Calculated properties

We ran r2SCAN+rVV10 on one CO2 molecule in densified amorphous SiO2 network (saddle point at a single cell's diffusion bottleneck, in an Si8O8 ring, centered 1.85 Å from the closest atom of the guest-free glass, closest contact d(C–O) = 2.39 Å) (remark: the glass is a bond-switching model) and found that its Bader charge of the molecule is -0.05 e, its longest bond length in the molecule is 1.168 Å, its largest displacement of an atom of the glass is 0.67 Å and its strain energy of the glass is 1.17 eV. When one CH4 molecule in low-k organosilicate glass (SiCOH) with a 1:1 CH3:Si ratio (Si22C22O33H66 supercell) (lowest-energy interstitial site of one cell, centre 2.64 Å from the nearest pristine host atom, shortest nonbonded contact H···H 2.31 Å, static configuration) is calculated with r2SCAN+rVV10 (remark: the glass is a bond-switching model), the Bader charge of the molecule is -0.01 e, the longest bond length in the molecule is 1.093 Å, the largest displacement of an atom of the glass is 0.32 Å and the strain energy of the glass is 0.02 eV. When one NH3 molecule in organosilica glass (SiCOH) with Si:CH3 = 3:2 (model composition Si27C18O45H54) (saddle-point configuration at the limiting constriction of one cell, centered 1.9 Å from the nearest atom of the unperturbed glass matrix, minimum contact distance 2.11 Å (H to H)) is calculated with r2SCAN+rVV10 (remark: the glass is a bond-switching model; what the saddle joins is unconfirmed; the barrier is only a lower bound for its path; a lower path may be missing), the Bader charge of the molecule is 0.00 e, the longest bond length in the molecule is 1.020 Å, the largest displacement of an atom of the glass is 0.71 Å and the strain energy of the glass is 0.18 eV. When one N2 molecule in fluorine-doped silicate glass (SiOF) with 7 at% F (Si36F8O68 supercell) (saddle point at a single cell's diffusion bottleneck, in an Si7O7 ring, centered 2.2 Å from the closest atom of the guest-free glass, closest contact d(N–O) = 2.55 Å) is calculated with r2SCAN+rVV10 (remark: the glass is a bond-switching model), the Bader charge of the molecule is -0.04 e, the bond length in the molecule is 1.113 Å, the largest displacement of an atom of the glass is 0.52 Å and the strain energy of the glass is 0.27 eV. When one HF molecule in CH2-bridged OSG (SiCOH) with CH2 at 25% of the bridging sites (modeled as Si32C16O48H32) (lowest-energy interstitial site of one cell, centre 2.44 Å from the nearest pristine host atom, shortest contact with the host H···O 1.72 Å, static configuration) is calculated with r2SCAN+rVV10 (remark: the glass is a bond-switching model), the Bader charge of the molecule is -0.04 e, the bond length in the molecule is 0.953 Å, the largest displacement of an atom of the glass is 0.07 Å and the strain energy of the glass is 0.05 eV. We ran r2SCAN+rVV10 on one HF molecule in PSG with a 1:8 P:Si atomic ratio (modeled as Si32P4O74) (lowest-energy interstitial site of one cell, centre 2.61 Å from the nearest pristine host atom, shortest contact with the host H···O 1.53 Å, static configuration) (remark: the glass is a bond-switching model) and found that its Bader charge of the molecule is -0.05 e, its bond length in the molecule is 0.976 Å, its largest displacement of an atom of the glass is 0.20 Å and its strain energy of the glass is 0.10 eV. We ran r2SCAN+rVV10 on one NH3 molecule in Si28B24N54C8H10 model of amorphous SiBCN with 8 at.% hydrogen (lowest-energy interstitial site of one cell, centre 1.88 Å from the nearest pristine host atom, shortest contact with the host N···B 1.57 Å, static configuration) (remark: the glass is a bond-switching model; for the intact gas, which may also react with the glass) and found that its Bader charge of the molecule is -0.03 e, its longest bond length in the molecule is 1.043 Å, its largest displacement of an atom of the glass is 0.59 Å and its strain energy of the glass is 1.12 eV. We ran r2SCAN+rVV10 on one CO molecule in amorphous-phase Si4O5N2 (lowest-energy interstitial site of one cell, centre 3.12 Å from the nearest pristine host atom, shortest nonbonded contact O···O 2.99 Å, static configuration) (remark: a learned potential made the glass; for the intact gas, which may also react with the glass) and found that its Bader charge of the molecule is -0.01 e, its bond length in the molecule is 1.136 Å, its largest displacement of an atom of the glass is 0.04 Å and its strain energy of the glass is 0.01 eV. When one Cl2 molecule in hydrogenated amorphous silicon carbonitride (SiCN:H) with 21% H (modelled as Si46N32C26H28) (at one cell's lowest site, centred 1.77 Å from the nearest atom of the undisturbed glass, closest contact Cl to H 1.93 Å, at rest) is calculated with r2SCAN+rVV10 (remark: the glass is a bond-switching model; for the intact gas, which may also react with the glass), the Bader charge of the molecule is -0.29 e, the bond length in the molecule is 2.118 Å, the largest displacement of an atom of the glass is 0.58 Å and the strain energy of the glass is 0.60 eV. We ran r2SCAN+rVV10 on one CH4 molecule in Si40O40N18C10H14 model of amorphous SiOCN with 11 at.% hydrogen (lowest-energy interstitial site of one cell, centre 2.76 Å from the nearest pristine host atom, shortest nonbonded contact H···H 2.38 Å, static configuration) (remark: the glass is a bond-switching model) and found that its Bader charge of the molecule is 0.00 e, its longest bond length in the molecule is 1.093 Å, its largest displacement of an atom of the glass is 0.10 Å and its strain energy of the glass is 0.01 eV. When one H2 molecule in amorphous HfO2 (at one cell's lowest site, centred 2.1 Å from the nearest atom of the undisturbed glass, closest contact H to O 1.97 Å, at rest) is calculated with r2SCAN+rVV10 (remark: a learned potential made the glass; for the intact gas, which may also react with the glass), the Bader charge of the molecule is -0.01 e, the bond length in the molecule is 0.753 Å, the largest displacement of an atom of the glass is 0.23 Å and the strain energy of the glass is 0.15 eV. We ran r2SCAN+rVV10 on one NO molecule in amorphous Si-O-C network in which 9% of the atoms are C and none are H (model stoichiometry Si42C10O64) (saddle point at the diffusion bottleneck in one simulation cell, ring of 10 Si + 1 C + 9 O, center 2.35 Å from the nearest unperturbed host atom, closest contact d(N–O) = 2.46 Å) (remark: the glass is a bond-switching model; the search can miss sites where the gas takes an electron or reacts) and found that its Bader charge of the molecule is -0.01 e, its share of the free molecule's spin that stays on it is 0.97, its bond length in the molecule is 1.169 Å, its largest displacement of an atom of the glass is 0.14 Å and its strain energy of the glass is 0.12 eV.